Relaxed structures from a DFT study of randomly placed Mg atoms on Ti sites in TiSi2 (Fddd); 2.9 per 100 lattice sites, or 9% of the Ti sites

They can include metastable forms, forms that only their symmetry keeps from distorting, and reference structures, such as a clean host or a free molecule. Many lattices were held, and may come from another functional. Learned potentials proposed many of the starting structures, and made any amorphous part.

A periodic cell (6 Mg, 140 Si and 64 Ti atoms), relaxed in PBEsol with the lattice free:
210
Lattice="-4.7627 -12.3076 4.2818 4.7665 4.1044 12.8547 -11.9108 8.2072 4.2833" pbc="T T T"
Mg -3.553 -2.035 2.11
Si -1.1 -0.629 2.139
Si -3.582 0.81 2.143
Si -7.173 -1.337 4.215
Si -4.846 -10.905 4.287
Ti -4.766 -8.198 4.3
Si -2.385 -6.857 4.271
Si -4.77 -5.419 4.274
Ti -7.137 -4.084 4.276
Ti -2.391 -4.092 4.276
Si -4.761 -2.794 4.288
Si -2.353 -1.31 4.343
Ti -4.76 0 4.282
Ti -0.005 -0.004 4.31
Si -7.157 1.33 4.28
Si -2.383 1.32 4.291
Si -9.536 2.76 4.266
Si -4.768 2.765 4.282
Ti -7.155 4.089 4.285
Si -9.531 5.342 4.286
Ti -5.949 -10.25 6.444
Si -8.346 -8.914 6.43
Si -3.584 -8.911 6.433
Si -10.723 -7.51 6.43
Si -5.957 -7.504 6.43
Ti -8.329 -6.201 6.424
Ti -3.58 -6.15 6.4
Si -10.704 -4.915 6.424
Si -5.952 -4.918 6.426
Si -1.18 -4.819 6.407
Si -8.337 -3.551 6.434
Mg -10.71 -2.048 6.393
Si -13.158 -0.682 6.436
Si -3.511 -0.668 6.433
Si -8.345 -0.553 6.399
Si -1.192 0.716 6.444
Si -10.712 0.829 6.402
Si -5.952 0.829 6.416
Ti 1.182 2.034 6.441
Ti -13.104 2.063 6.412
Ti -8.329 2.097 6.405
Ti -3.572 2.061 6.418
Si -10.702 3.407 6.417
Si -5.949 3.411 6.424
Si -1.2 3.389 6.426
Si -13.014 4.77 6.438
Si -8.331 4.842 6.421
Si -3.567 4.815 6.429
Ti -10.715 6.165 6.432
Ti -5.959 6.178 6.422
Si -3.506 -3.443 6.46
Ti -1.196 -2.066 6.454
Mg -5.972 -2.033 6.459
Si -8.321 7.488 6.498
Si -2.384 -5.417 8.499
Ti -11.913 0.039 8.537
Ti -7.143 -0.009 8.537
Si -9.514 1.331 8.519
Si -11.908 2.777 8.545
Si -4.756 -9.553 8.583
Ti -7.15 -8.214 8.57
Ti -2.374 -8.215 8.555
Si -9.531 -6.874 8.573
Si -4.762 -6.858 8.557
Si -11.856 -5.471 8.552
Si -7.165 -5.448 8.562
Mg -14.311 -4.098 8.594
Ti -9.532 -4.094 8.587
Ti -4.757 -4.12 8.587
Ti -0.002 -4.082 8.565
Si -2.384 -2.759 8.602
Si -11.881 -2.725 8.62
Si -9.509 -1.317 8.629
Si -4.728 -1.3 8.642
Si 0.004 -1.332 8.574
Si -14.294 -1.242 8.593
Ti -2.386 0.011 8.578
Si -4.756 1.329 8.554
Si -0.002 1.341 8.562
Si -7.142 2.772 8.553
Si -2.386 2.77 8.555
Si 2.372 2.766 8.557
Ti -9.52 4.113 8.566
Ti -4.763 4.11 8.565
Ti 0.004 4.105 8.557
Si -2.381 5.439 8.566
Si -11.895 5.47 8.583
Si -7.144 5.451 8.573
Si -9.526 6.872 8.59
Si -7.172 -2.796 8.664
Si -8.308 0.759 10.623
Si -3.645 -7.551 10.689
Mg -1.204 -6.154 10.733
Ti -5.951 -6.143 10.705
Si -8.331 -4.8 10.72
Si -3.637 -4.758 10.741
Si -10.723 -3.36 10.749
Si -5.952 -3.378 10.742
Si -1.187 -3.297 10.714
Ti -13.099 -2.022 10.748
Ti -3.567 -2.04 10.739
Ti 1.197 -2.016 10.721
Si -10.766 -0.725 10.66
Si -5.965 -0.708 10.716
Si -1.191 -0.703 10.715
Si -13.104 0.721 10.688
Si -3.574 0.706 10.71
Si 1.19 0.732 10.684
Ti -5.962 2.045 10.688
Ti -10.712 2.053 10.664
Ti -1.189 2.054 10.681
Si -8.323 3.395 10.703
Si -3.571 3.392 10.696
Si 1.196 3.397 10.702
Si -10.713 4.805 10.708
Si -5.949 4.816 10.704
Si -1.182 4.819 10.702
Ti -3.563 6.14 10.713
Ti -8.328 6.163 10.72
Si -10.722 7.498 10.726
Si -5.941 7.484 10.729
Si -8.333 8.909 10.724
Si -15.496 -3.336 10.794
Ti -8.338 -2.048 10.752
Si 0.013 -2.777 12.844
Mg -9.5 0.003 12.825
Ti -4.757 -0.005 12.845
Ti 0.017 0.001 12.837
Si 2.409 1.281 12.771
Si -11.939 1.373 12.798
Si -2.382 1.358 12.813
Si -4.765 2.777 12.824
Si -0.028 2.805 12.776
Si -9.526 2.857 12.818
Ti -7.142 4.128 12.836
Ti -2.38 4.101 12.836
Si -4.765 5.452 12.845
Si -7.142 9.544 12.849
Si -2.408 -6.899 12.934
Si -9.524 -5.451 12.86
Si -4.763 -5.457 12.87
Si 0.021 -5.428 12.929
Ti -11.906 -4.118 12.878
Ti -7.144 -4.119 12.87
Ti -2.368 -4.099 12.866
Si -9.516 -2.865 12.875
Si -14.288 -2.778 12.884
Si -4.754 -2.773 12.871
Si -11.965 -1.377 12.887
Si -7.072 -1.396 12.86
Si -2.366 -1.342 12.863
Si -7.056 1.403 12.853
Ti 2.375 4.107 12.865
Si -0.01 5.438 12.869
Si -9.535 5.458 12.855
Si -7.137 6.869 12.855
Si -2.382 6.871 12.854
Ti -9.527 8.196 12.85
Ti -4.759 8.229 12.862
Si -1.263 0.67 14.944
Ti -3.56 2.057 14.948
Si -1.188 -7.498 15.014
Ti -3.579 -6.152 15.027
Si -5.952 -4.818 15.003
Si -1.188 -4.819 15.023
Si -8.327 -3.39 14.997
Si -3.565 -3.397 15.002
Si 1.192 -3.4 14.997
Ti -10.715 -2.074 14.999
Ti -1.186 -2.067 14.995
Ti -5.952 -2.042 15.015
Si -13.117 -0.798 15.005
Si 1.182 -0.809 14.984
Si -3.568 -0.712 14.992
Si -10.689 0.685 15.025
Si -5.957 0.695 14.976
Ti -8.354 2.054 14.955
Si -10.663 3.433 14.964
Si -5.954 3.384 14.957
Si -1.259 3.436 14.99
Si -8.342 4.815 14.984
Si -3.577 4.814 14.983
Ti -5.962 6.135 14.992
Ti -1.198 6.155 15.002
Si -8.333 7.495 14.989
Si -3.577 7.484 14.991
Si -5.96 8.93 15.001
Ti -8.321 10.286 14.972
Si -8.324 -0.734 15.053
Si -4.742 1.32 17.037
Ti -4.761 -4.1 17.137
Si -7.144 -2.765 17.147
Si -2.366 -2.77 17.14
Si -9.524 -1.326 17.136
Ti -11.926 -0.009 17.136
Ti -7.124 -0.014 17.14
Si -9.53 1.334 17.129
Si -7.173 2.774 17.052
Ti -9.531 4.064 17.128
Ti -4.775 4.099 17.116
Si -7.155 5.422 17.134
Si -9.519 6.88 17.136
Ti -7.153 8.2 17.132
Si -7.218 10.896 17.145
Si -2.387 -5.437 17.155
Si -4.742 -1.338 17.152
Si -10.717 -0.731 19.224
Si -8.366 0.684 19.239
Ti -8.336 -2.07 19.284
Ti -10.7 2.049 19.31

A periodic cell (6 Mg, 140 Si and 64 Ti atoms), relaxed in PBEsol with the lattice free:
210
Lattice="-11.9123 -4.1003 0.0006 2.3849 -12.3094 8.5636 -2.3864 8.2101 12.8512" pbc="T T T"
Si -10.715 -3.371 2.139
Si -5.962 -3.389 2.13
Si -1.175 -3.344 2.057
Ti -8.34 -2.033 2.127
Ti -3.569 -2.039 2.135
Si -5.948 -0.694 2.146
Ti -10.717 -6.139 2.152
Si -8.337 -4.809 2.163
Si -1.179 -0.692 2.154
Mg -9.516 -8.222 4.266
Ti -4.765 -8.205 4.289
Si -2.369 -6.977 4.278
Si -7.087 -6.813 4.304
Si 0.002 -5.588 4.262
Si -4.824 -5.465 4.305
Si -9.532 -5.332 4.295
Ti -7.137 -4.079 4.292
Mg -2.389 -4.077 4.26
Ti -11.906 -4.045 4.293
Si -9.523 -2.733 4.277
Si -4.829 -2.687 4.261
Si -0.002 -2.61 4.265
Si -11.909 -1.308 4.258
Si -7.148 -1.325 4.27
Si -2.382 -1.216 4.278
Ti -4.759 0.025 4.287
Si -2.384 1.379 4.274
Si -10.701 0.755 6.348
Si -8.332 -11.575 6.429
Ti -1.187 -10.283 6.446
Ti -10.733 -10.244 6.419
Ti -5.952 -10.244 6.442
Si -3.571 -8.937 6.445
Si 1.187 -8.94 6.43
Si -5.942 -7.502 6.445
Si -1.19 -7.502 6.423
Ti -8.351 -6.151 6.448
Ti -3.565 -6.161 6.435
Si -10.73 -4.817 6.419
Si -5.97 -4.8 6.444
Si -1.2 -4.848 6.444
Si -8.354 -3.375 6.424
Ti -1.187 -2.081 6.415
Ti -10.727 -2.036 6.405
Ti -5.96 -2.047 6.407
Si -8.335 -0.689 6.393
Si -3.577 -0.719 6.42
Si -5.952 0.725 6.414
Si -1.2 0.741 6.428
Ti -3.569 2.063 6.427
Si -1.209 3.368 6.354
Si -8.303 -8.93 6.479
Si -10.709 -7.472 6.45
Si -3.618 -3.358 6.473
Si -9.449 -1.376 8.53
Ti -7.146 0.004 8.549
Si -9.41 1.338 8.5
Si -7.137 2.754 8.544
Ti -4.766 4.11 8.549
Si -9.523 -15.066 8.563
Si -7.145 -13.641 8.563
Si -2.383 -13.648 8.565
Ti -9.53 -12.313 8.554
Ti -4.766 -12.305 8.581
Ti -0.001 -12.317 8.576
Si -7.14 -10.968 8.577
Si -2.381 -10.968 8.579
Si -9.457 -9.591 8.566
Si -0.002 -9.557 8.574
Si -4.766 -9.547 8.583
Ti -7.147 -8.203 8.588
Ti -2.381 -8.207 8.569
Si -0.007 -6.968 8.569
Si -4.767 -6.866 8.578
Si -9.455 -6.818 8.616
Si -2.459 -5.496 8.61
Si -11.91 -5.371 8.57
Si -7.139 -5.446 8.577
Ti -9.524 -4.114 8.556
Ti -4.758 -4.118 8.579
Mg 0 -4.119 8.632
Si -11.905 -2.848 8.554
Si -7.134 -2.778 8.551
Si -2.454 -2.747 8.565
Si -4.769 -1.35 8.555
Mg -11.909 0.005 8.564
Ti -2.381 -0.012 8.559
Si -4.772 1.334 8.557
Si -2.456 2.71 8.574
Si -8.333 -13.011 10.691
Si -5.948 -11.586 10.703
Si -1.188 -11.592 10.706
Ti -3.565 -10.255 10.709
Ti 1.2 -10.258 10.696
Ti -8.338 -10.249 10.702
Si -5.942 -8.915 10.714
Si -1.186 -8.918 10.705
Si -8.329 -7.513 10.738
Si -3.572 -7.504 10.712
Si 1.206 -7.494 10.692
Ti -10.73 -6.16 10.729
Ti -1.182 -6.164 10.726
Ti -5.953 -6.148 10.722
Si -8.335 -4.82 10.709
Si -3.581 -4.795 10.736
Si -10.718 -3.426 10.7
Si -5.964 -3.376 10.696
Ti -8.341 -2.073 10.681
Ti -3.569 -2.046 10.698
Si -5.938 -0.731 10.688
Si -1.197 -0.712 10.701
Si -8.254 0.631 10.719
Si -13.22 0.723 10.732
Si -3.579 0.709 10.694
Ti -5.969 2.038 10.701
Mg -10.718 2.066 10.683
Ti -1.183 2.057 10.696
Si -3.591 3.403 10.692
Si -8.265 3.452 10.676
Si -5.955 4.821 10.692
Ti -3.571 6.162 10.695
Si -10.69 -8.97 10.793
Si -1.221 -3.347 10.799
Si -10.678 -0.887 10.765
Ti -7.146 -12.298 12.82
Si -9.535 -10.954 12.829
Si -4.758 -10.969 12.834
Si -7.149 -9.539 12.833
Si -2.382 -9.534 12.845
Ti -0.003 -8.172 12.822
Ti -11.915 -4.103 12.843
Ti -7.153 -4.096 12.849
Si -4.747 -2.804 12.793
Si -9.544 -2.745 12.846
Si -2.372 -1.363 12.845
Si -7.166 -1.296 12.78
Ti -9.523 0.002 12.841
Ti -4.758 0.017 12.847
Si -2.384 1.347 12.835
Si -4.768 2.784 12.818
Ti -7.165 4.117 12.821
Ti -2.391 4.099 12.827
Si -4.784 5.443 12.827
Si -9.531 5.45 12.848
Ti -9.53 -8.197 12.876
Ti -4.769 -8.207 12.851
Si -7.141 -6.856 12.859
Si -2.39 -6.855 12.851
Si -9.529 -5.456 12.858
Si -4.768 -5.441 12.862
Si -0.009 -5.426 12.875
Ti -2.395 -4.101 12.889
Si 0.008 -2.772 12.88
Si -11.923 -1.32 12.854
Si -11.946 1.301 12.888
Si -7.149 1.358 12.854
Si -9.521 2.82 12.894
Ti -11.917 4.112 12.864
Si -2.391 6.845 12.861
Si -13.124 -0.718 14.924
Si -10.688 0.787 14.946
Si -5.986 3.38 14.917
Ti -10.712 -10.264 14.987
Ti -5.947 -10.256 14.958
Si -8.319 -8.934 14.971
Si -3.575 -8.917 14.982
Si -10.72 -7.504 15.005
Si -5.96 -7.503 14.998
Si -1.198 -7.517 14.968
Ti -8.347 -6.169 14.999
Ti -3.583 -6.173 14.991
Si -5.962 -4.909 14.993
Si -10.736 -4.817 14.993
Si -1.188 -4.827 15.012
Si -8.411 -3.454 14.984
Si -3.516 -3.453 15.031
Mg -5.966 -2.052 14.989
Ti -1.204 -2.064 15.006
Ti -10.717 -2.05 14.993
Si -3.513 -0.67 14.969
Si -8.417 -0.633 15.006
Si -1.193 0.713 14.996
Si -5.953 0.823 14.995
Ti -8.339 2.074 15.004
Ti -3.572 2.073 14.975
Si -9.573 -9.372 17.053
Ti -7.166 -8.217 17.137
Si -4.773 -6.865 17.134
Si -9.539 -6.841 17.144
Si -0.083 -6.792 17.093
Si -11.917 -5.447 17.138
Si -7.16 -5.445 17.13
Si -2.41 -5.444 17.132
Ti -9.537 -4.097 17.136
Ti -4.779 -4.112 17.148
Ti -0.003 -4.094 17.146
Si -11.924 -2.872 17.132
Si -9.459 -1.411 17.135
Ti -2.393 -0.045 17.134
Si -7.165 -2.808 17.203
Si -2.386 -2.767 17.157
Si -4.756 -1.336 17.212
Si -10.795 -8.864 19.294
Si -8.348 -7.38 19.28
Ti -10.724 -6.135 19.281
Ti -5.956 -6.131 19.268
Si -8.334 -4.792 19.282
Si -3.576 -4.807 19.282
Si -5.957 -3.375 19.302
Si -1.201 -3.386 19.284

A periodic cell (6 Mg, 140 Si and 64 Ti atoms), relaxed in PBEsol with the lattice free:
210
Lattice="-11.9103 0.0093 -4.2816 -2.3733 -12.3194 8.5654 -2.388 8.2127 12.8435" pbc="T T T"
Ti -10.719 -2.039 -2.141
Si -8.333 -0.717 -2.133
Si -10.718 0.723 -2.136
Ti -9.533 -4.114 0.003
Si -11.906 -2.765 -0.006
Si -7.151 -2.757 0.003
Si -9.529 -1.344 0.001
Si -4.771 -1.324 0.008
Ti -11.908 0.001 -0.004
Ti -7.144 0 0
Ti -2.384 0.011 0.007
Si -9.528 1.237 0.006
Si -11.887 -5.397 0.054
Ti -10.712 -6.155 2.135
Si -8.336 -4.812 2.138
Si -10.719 -3.389 2.141
Si -5.969 -3.357 2.137
Si -1.197 -3.284 2.148
Ti -13.099 -2.054 2.131
Ti -8.339 -2.045 2.135
Ti -3.575 -2.03 2.14
Si -10.717 -0.707 2.137
Si -5.959 -0.709 2.14
Si -1.191 -0.701 2.143
Si -13.092 0.715 2.129
Si -8.33 0.72 2.139
Si -3.573 0.705 2.147
Ti -10.709 2.048 2.143
Si -13.098 -7.5 2.156
Si -13.093 -4.807 2.156
Ti -5.959 2.044 2.159
Si -13.099 3.404 2.153
Si -11.971 -9.593 4.294
Mg -9.507 -8.227 4.265
Si -11.964 -6.802 4.262
Si -7.078 -6.81 4.281
Si -4.758 -5.444 4.285
Si -9.538 -5.338 4.276
Ti -11.903 -4.077 4.297
Ti -7.153 -4.081 4.268
Ti -2.38 -4.097 4.295
Si -4.758 -2.751 4.27
Si -9.529 -2.744 4.273
Si -11.905 -1.333 4.267
Si -7.151 -1.328 4.274
Si -2.378 -1.342 4.276
Ti -9.531 0.016 4.267
Ti -4.768 -0.004 4.277
Si -11.904 1.341 4.265
Si -7.154 1.343 4.29
Si -2.392 1.327 4.283
Si -9.537 2.779 4.306
Si -4.776 2.768 4.287
Ti -11.921 4.105 4.307
Ti -7.14 4.126 4.313
Si -8.322 -11.591 6.432
Ti -10.707 -10.259 6.435
Ti -5.938 -10.245 6.444
Si -13.109 -8.958 6.383
Si -5.949 -7.486 6.424
Si -10.718 -7.447 6.426
Ti -8.346 -6.163 6.411
Ti -13.098 -6.145 6.426
Ti -3.574 -6.138 6.423
Si -10.711 -4.819 6.421
Si -5.959 -4.817 6.4
Si -13.091 -3.356 6.421
Si -8.345 -3.378 6.406
Si -3.576 -3.383 6.416
Ti -5.957 -2.061 6.399
Ti -10.713 -2.028 6.41
Si -13.088 -0.671 6.391
Si -8.336 -0.703 6.405
Si -3.573 -0.704 6.405
Si -10.709 0.735 6.407
Si -5.955 0.714 6.407
Ti -13.097 2.068 6.389
Ti -8.333 2.053 6.429
Ti -3.575 2.056 6.404
Si -10.717 3.406 6.435
Si -5.953 3.395 6.437
Si -13.105 4.828 6.441
Si -8.341 4.823 6.446
Ti -10.729 6.155 6.444
Si -8.298 -8.946 6.487
Si -3.573 -8.918 6.455
Si -4.738 -6.903 8.508
Si -7.16 -5.384 8.495
Si -7.15 -2.746 8.536
Si -14.197 -1.377 8.529
Si -9.526 -1.314 8.539
Si -4.767 -1.326 8.528
Ti -11.909 0.014 8.545
Ti -7.151 0.033 8.534
Ti -2.383 -0.005 8.535
Si -4.771 1.339 8.533
Si -14.181 1.358 8.493
Si -2.391 2.747 8.541
Si -11.911 2.763 8.545
Si -7.129 -10.98 8.58
Si -2.374 -10.982 8.575
Si -14.359 -9.617 8.586
Si -9.441 -9.603 8.577
Si -4.755 -9.536 8.59
Mg -11.906 -8.233 8.601
Ti -7.137 -8.211 8.583
Ti -2.372 -8.195 8.581
Si -14.352 -6.821 8.573
Si -9.438 -6.792 8.602
Si -2.374 -5.45 8.556
Si -11.889 -5.348 8.574
Ti -14.281 -4.114 8.567
Ti -9.515 -4.088 8.562
Ti -4.764 -4.094 8.552
Si -11.884 -2.759 8.552
Si -2.384 -2.757 8.556
Si -9.532 1.36 8.553
Si -7.152 2.772 8.561
Ti -14.319 4.114 8.568
Ti -9.531 4.109 8.572
Ti -4.773 4.087 8.578
Si -7.154 5.438 8.571
Si -2.389 5.429 8.588
Si -11.92 5.455 8.576
Si -14.302 6.883 8.568
Si -9.533 6.855 8.574
Si -5.972 -0.725 10.629
Si -3.559 0.758 10.63
Ti -3.565 -10.281 10.715
Si -5.949 -9.029 10.722
Si -8.401 -7.576 10.718
Si -3.507 -7.586 10.726
Mg -5.954 -6.154 10.698
Ti -10.707 -6.145 10.733
Si -13.09 -4.852 10.714
Si -8.4 -4.748 10.73
Si -3.496 -4.742 10.674
Si -10.725 -3.386 10.706
Si -5.971 -3.265 10.668
Ti -13.096 -2.075 10.69
Ti -8.346 -2.03 10.671
Ti -3.572 -2.036 10.681
Si -10.71 -0.714 10.676
Si -13.037 0.641 10.703
Si -8.353 0.705 10.668
Ti -10.731 2.069 10.682
Ti -5.953 2.065 10.68
Si -8.337 3.401 10.699
Si -3.555 3.385 10.675
Si -13.033 3.462 10.687
Si -10.72 4.83 10.705
Si -5.955 4.829 10.698
Ti -8.336 6.154 10.715
Ti -3.577 6.174 10.71
Si -5.96 7.505 10.718
Si -10.689 -8.976 10.795
Si -13.106 -7.466 10.792
Si -4.722 -2.967 12.739
Si -4.81 2.951 12.749
Si -9.526 -2.749 12.834
Si -11.905 -1.321 12.822
Si -7.257 -1.342 12.787
Ti -14.305 0.009 12.836
Ti -9.527 0 12.819
Si -11.918 1.354 12.82
Si -7.245 1.401 12.802
Si -9.553 2.786 12.824
Ti -7.16 4.13 12.843
Ti -4.752 -8.239 12.86
Si -11.904 -6.884 12.881
Si -7.15 -6.903 12.915
Si -14.283 -5.453 12.869
Si -9.525 -5.457 12.873
Si -4.746 -5.472 12.931
Ti -11.913 -4.102 12.853
Ti -7.123 -4.094 12.856
Si -14.281 -2.748 12.862
Mg -4.762 0.004 12.87
Si -4.776 5.486 12.851
Si -13.123 -0.749 14.912
Si -10.717 0.773 14.91
Si -5.952 -7.515 15.011
Ti -8.335 -6.168 15.01
Ti -3.557 -6.201 15.017
Si -5.941 -4.938 15.018
Si -15.478 -4.814 14.999
Si -10.734 -4.827 14.997
Si -8.406 -3.463 14.978
Si -3.499 -3.47 15.015
Si -13.1 -3.396 15.005
Ti -10.724 -2.059 14.978
Mg -5.962 -2.079 14.963
Ti -15.479 -2.042 14.994
Si -3.46 -0.877 15.042
Si -8.419 -0.605 14.994
Si -6.076 0.866 15.042
Ti -8.357 2.086 14.968
Mg -3.567 2.074 14.965
Si -6.034 3.469 14.998
Si -7.152 -5.449 17.148
Ti -14.291 -4.112 17.144
Ti -9.522 -4.118 17.137
Si -11.91 -2.871 17.132
Si -9.445 -1.423 17.122
Ti -7.146 0.007 17.131
Ti -4.754 -4.121 17.157
Si -7.157 -2.826 17.187
Si -4.767 -1.305 17.202
Si -4.772 1.313 17.199
Si -5.947 -3.38 19.291
